monoanion [Ni(C2O4)(OH)(H2O)3]⁻ in water solution, octahedral, triplet, ligand bound by 2 carboxyl O; ligand, in any protonation state: oxalate by B3LYP-D4/C-PCM with 12 explicit outer waters => mean nickel–carboxyl oxygen bond length 2.074 Å, average Ni–O distance to the hydroxo ligands 2.026 Å, mean nickel–oxygen distance for inner-sphere water ligands 2.135 Å, count of donated hydrogen bonds to outer-sphere water 5, number of H-bonds accepted by the solute from the outer waters 9